Crystal, Space group, Case, Theory, Remark, Result
Ta_6/MgO(100) (clean surface), -, "most favorable adsorption geometry found, cluster unreacted with the surface", HSE06+D3(BJ)//r2SCAN+rVV10, the same calculation in r2SCAN+rVV10 missed its lab check, "cluster binding energy per atom vs. separated adatoms on the surface (positive = bound) 3.29 eV; average energy per atom needed to remove all atoms of the cluster from the surface to vacuum as free atoms 5.41 eV; fragmentation energy, N → 4 + 2 atoms, both fragments adsorbed 4.86 eV"
isolated neutral S–V atom pair, -, "lowest-energy state found, classical scattering from the repulsive branch, as a function of c.m. collision energy", scalar-relativistic ωB97M-V, not checked against measurements, transport cross section at 100 eV 3.11 Å²; transport cross section at 300 eV 1.87 Å²; transport cross section at 1000 eV 0.892 Å²; transport cross section at 3000 eV 0.398 Å²
the reaction CH3C(CH3)NCCH2* → CH3C(CH2)NCCH2* + H* on Si-terminated CoSi2(111), -, -, RPBE//rev-vdW-DF2, -, reaction barrier measured from the adsorbed reactant 0.88 eV
I* + NH3* → HI* + NH2* on Al-terminated Al3Ta(110), -, -, harmonic transition-state theory on r2SCAN+rVV10//rev-vdW-DF2, the same calculation in rev-vdW-DF2 missed its lab check on barriers; a lower minimum lies just before the saddle, log10 of the forward rate constant in site⁻¹ s⁻¹ at 200 °C and unit coverages -2.7; log10 of the forward rate constant in site⁻¹ s⁻¹ at 300 °C and unit coverages -0.2; log10 of the forward rate constant in site⁻¹ s⁻¹ at 400 °C and unit coverages 1.6
substitutional P at the Rh site of the Σ5 (310)[001] symmetric tilt grain boundary in CsCl-type RhAl, -, one segregated atom for every 0.84 nm² of boundary, RPBE, not checked against measurements, "Rice-Wang ΔW_sep per solute, most favorable free-surface site on either side of the fracture (< 0 embrittling) -1.38 eV"
β-Si3N4(0001) termination carrying 6.0 NH2 + 6.0 NH per nm², -, "C atom (in C9H24HfN3; bonded to 3 H and N; C-N 1.45 Å) of the adsorbed product of the step N-H* + Hf(NEtMe)4 → N-Hf(NEtMe)3* + HNEtMe, surface concentration Γ = 0.67 nm⁻²", r2SCAN ΔSCF on r2SCAN+rVV10 geometries, "its lab check passed, but had no case like this; the product may have lower forms", C 1s XPS binding energy referred to the vacuum level of the surface before adsorption and calibrated to a single measured peak 289.49 eV
second transition state in the aqueous cleavage of the Ge-Cl bond of Ge(OH)3-Cl by HF, -, "3 further explicit waters, etchant at 1 mol/L, associative path; at this point: H transfer", ωB97M-V/SMD//B3LYP-D4, -, bond order (Wiberg) of the Ge–Cl linkage to the departing fragment 0.80; IAO-derived charge of the germanium center 1.63 e; IAO partial charge of the leaving chlorine atom -0.38 e
Ru self-diffusion in bulk hcp Ru, -, -, DFT-r2SCAN, this method missed its lab check, migration barrier of the Ru vacancy 2.38 eV; migration barrier of the Ru self-interstitial 0.00 eV
gaseous BMe(NHMe), -, name: methyl(methylamido)boron, ωB97M-V//ωB97X-D3(BJ), not checked against measurements, AIE 5.73 eV
amorphous 4:1:1 indium-gallium-zinc oxide, -, "O atom (neighbours Zn at 1.93 Å (which has 4 O), Zn at 1.94 Å (4 O), In at 2.01 Å (5 O), Zn at 2.16 Å (5 O)), melt-quench model no. 1, without defects, 1 eV smearing, energy calibration from the experimental ZnO peak position", LAK with a full core hole on r2SCAN geometries, such values missed their lab check; a learned potential made the glass, "E_onset (O K-edge, σ = 0.25 Mb) 531.56 eV; centre of gravity of the oxygen K-edge X-ray absorption spectrum over 528–548 eV 538.92 eV; E_peak (O K-edge XAS, peak 1 of 4) 533.8 eV; O K-edge photoabsorption peak location (no. 2 of 4) 537.3 eV; energy of the 3rd of 4 absorption maxima at the oxygen K edge 539.7 eV; O K-edge XANES peak energy (peak 4 of 4) 547.1 eV"
Cl-terminated m-HfO2(-111) (9.2 Cl nm⁻²), -, "reaction Hf(dmae)* + 3 Cl* → Hf vacancy + HfCl3(dmae)(g) (dmae = 2-dimethylaminoethoxide) at a top Hf atom (originally bonded to 4 O and 3 Cl), 1.31 nm² slab cell", ωB97M-V//r2SCAN+rVV10, not checked against measurements; includes the strain of a crowded layer; may include a rearrangement of the surface, E_des(etch product) 2.29 eV
diamond cubic silicon, No. 227, "Fe at a substitutional site (FeSi), charge state -1, 1 unpaired electron, free-carrier scattering neglected, defect concentration 1 × 10²⁰ cm⁻³", r2SCAN + T-matrix and Boltzmann transport, "this method missed its lab check on dopants that give free carriers; leaves out scattering by the defect's spin or reorientation; rough, as its electronic state depends on the k-points", mean phonon relaxation rate due to defect scattering at 1 THz 45 ns⁻¹; mean phonon relaxation rate due to defect scattering at 1.5 THz 1100 ns⁻¹; mean phonon relaxation rate due to defect scattering at 2 THz 120 ns⁻¹; mean phonon relaxation rate due to defect scattering at 3 THz 74 ns⁻¹; mean phonon relaxation rate due to defect scattering at 4 THz 130 ns⁻¹; mean phonon relaxation rate due to defect scattering at 6 THz 110 ns⁻¹
YO⁻ formation through loss of neutral OH in DEA to gaseous YO(OH), -, -, B2GP-PLYP-D3(BJ)//ωB97X-D3(BJ), not checked against measurements, thermochemical reaction threshold ΔE(0 K) 3.30 eV
Cu (copper), No. 225, "I_{i} migration, stable configuration: substitutional I on the Cu sublattice plus the ejected Cu atom", RPBE on rescaled r2SCAN geometries, "not checked against measurements; the small cell strains the interstitial, raising its energy; the small cell strains the saddle, raising its energy", "Em (3D diffusion, without ZPE) 0.84 eV; energy barrier to diffusion in 3D with zero-point vibrational energy from r2SCAN 0.84 eV"
amorphous InGaZnO4 generated with a cooling rate of 270 K/ps, -, "O atom (bonded to 2 Ga and 2 Zn; 3.51 Å from the defect) at an O vacancy (charge +2; the missing O was bonded to 2 Ga and 1 Zn; nearest metals Ga at 2.1 Å, Ga at 2.7 Å, Zn at 2.7 Å, Ga at 3.4 Å and Zn at 3.9 Å)", HSE06 on r2SCAN geometries, such values missed their lab check; a learned potential made the glass, ¹⁷O QCC (C_Q) 1.95 MHz
diamond (carbon), -, "vanadium at a substitutional site, q = -1, spin state 2S = 2", PBEsol (partly with r2SCAN force constants) + T-matrix, "not checked against measurements; leaves out scattering by the defect's spin or reorientation; from a small supercell, whose images affect the defect strongly", frequency of resonant phonon scattering 6.5 THz
the reaction Rh(acac)(cod)* → Rh(cod)* + acac* on Rh(111) precovered with 3.8 NH per nm², -, "1.57 nm² cell, acac: acetylacetonate, cod: 1,5-cyclooctadiene", RPBE//rev-vdW-DF2, "DFT didn't follow the whole path; the reactant is unbound in this method, so this means little", reaction barrier measured from the adsorbed reactant 0.35 eV
gas-phase Cl-loss channel [ZrFCl3]⁺ → [ZrFCl2]⁺ + Cl, -, -, ωB97M-V//ωB97X-D3(BJ), not checked against measurements, fragmentation energy at 0 K 1.48 eV
bulk cubic perovskite LaNiO3, -, unstrained, r2SCAN+rVV10, not checked against measurements, lattice constant a 3.795 Å
Al2O3 on GaN(0001), -, O atom (bonded to 3 Al at 1.71 to 1.93 Å; 3.0 Å from the defect's centre; 2.9 Å into the amorphous Al2O3 from the interface at the N face (000-1) of GaN) at interstitial H (charge -1; 5.0 Å into the amorphous Al2O3 from the interface at the N face (000-1) of GaN) in a stack, HSE06 ΔSCF, atoms' shifts narrowly missed their lab check; one small model of the interface; the glass has partly ordered, O 1s binding energy shift relative to the average inside the defect-free amorphous Al2O3 -0.23 eV
amorphous SiO2 surface model (OH coverage = 4.1 nm⁻²), -, "band of the Hf-Cl stretch of Cl bonded to Hf (one mode per cell) at the reacting site before the step O-H* + (O)2HfCl2* → (O)3HfCl* + HCl (earlier: HfCl4 binds at O-H and loses Cl as HCl, then the grafted group loses Cl as HCl to another O-H), 1.5 nm² per periodic cell", DFT-PBEsol, "not checked against measurements; one small patch, and a learned potential made the glass; less sure, as it couples to atoms that were held", infrared intensity per cell for polarization perpendicular to the surface 44 km/mol
single Al atom adsorbed on the bcc Mo(100) surface in each periodic cell, -, surface unit cell of area 159 Å², LAK + Boltzmann transport, the same calculation in r2SCAN missed its lab check; the bare face reconstructs in this cell, "drift-momentum loss fraction 1 − p on electron scattering (specular = 0) 0.750; (ρ_film − ρ0)·t/2 for a thick film with two identical surfaces 10.09 μΩ cm nm; diffuse scattering cross section per defect 18.6 Å²; rise in ρd above the clean-surface value, normalised to one defect per nm² 2.51 μΩ cm nm"
gas-phase reaction BMe2(OSiMe3) → BMe2 + OSiMe3, -, -, ωB97M(2)//PBE0-D3(BJ), not checked against measurements, BDE at 298 K 628.9 kJ mol⁻¹
isolated slab with 6 metal-atom layers built from bulk antipolar Pbca ZrO2 in the (100) orientation, -, "top and bottom surfaces each with 1 × (3 O removed, 2 N put in their place) per 27 Å² in-plane cell, indices in the 10.1 × 5.3 × 5.1 Å basis", r2SCAN+rVV10, not checked against measurements, "interlayer spacing between cation layers 1 and 2 (numbered from the surface, averaged over both faces) 2.122 Å; interlayer spacing between cation layers 2 and 3 (numbered from the surface, averaged over both faces) 2.700 Å; interlayer spacing between cation layers 3 and 4 (numbered from the surface, averaged over both faces) 2.319 Å"